{"compound": "α-cristobalite SiO2(101) terminated by 4.9 non-geminal single silanol groups per nm²", "system": "reaction O-H* + AlMe2(OiPr) → O-AlMe(OiPr)* + CH4 (first ligand exchange), in-plane supercell area 1.63 nm²", "method": "transition-state theory on ωB97M-V//r2SCAN+rVV10 with a CCSD(T) cluster correction", "remark": "r2SCAN+rVV10 missed its lab check on barriers", "log10 of the rate constant of crossing the barrier in s⁻¹ (from the adsorbed state, 100 °C)": 5.3, "log10 of the rate constant of crossing the barrier in s⁻¹ (from the adsorbed state, 200 °C)": 7.0, "log10 of the rate constant of crossing the barrier in s⁻¹ (from the adsorbed state, 300 °C)": 8.2, "log10 of the rate constant of crossing the barrier in s⁻¹ (from the adsorbed state, 400 °C)": 9.0}
{"compound": "otherwise H-saturated Si(001)(2×1)", "system": "reaction Si3H8(g) → SiH(SiH3)2* + H* (dissociative adsorption; SiH(SiH3)2 goes to the Ge atom and H to the Si atom) at the two atoms of one dimer (bare Si and bare Ge), in-plane supercell area 2.36 nm²", "method": "transition-state theory on ωB97M-V//r2SCAN+rVV10", "remark": "r2SCAN+rVV10 missed its lab check on barriers", "log10 of the rate constant of crossing the barrier in s⁻¹ (from the adsorbed state, 800 °C)": 10.2, "log10 of the rate constant of crossing the barrier in s⁻¹ (from the adsorbed state, 1000 °C)": 10.6}
{"compound": "Si(100)-(2×1):Cl with one Cl on each dimer atom", "system": "etch step (*Si)SiCl3 + Cl(g) → *Si• + SiCl4(g) (Cl• breaking the last Si-Si back bond; once the site has reacted with 2 Cl2; Ge in place of one of the site's Si neighbours), 1.18 nm² slab cell", "method": "transition-state theory on RPBE//r2SCAN+rVV10", "remark": "r2SCAN+rVV10 missed its lab check on barriers; a lower path may exist; includes the strain of a crowded layer; semilocal DFT tends to lower or remove radicals' barriers", "log10 of the rate constant of crossing the barrier in s⁻¹ (from the adsorbed state, 25 °C)": 4.4}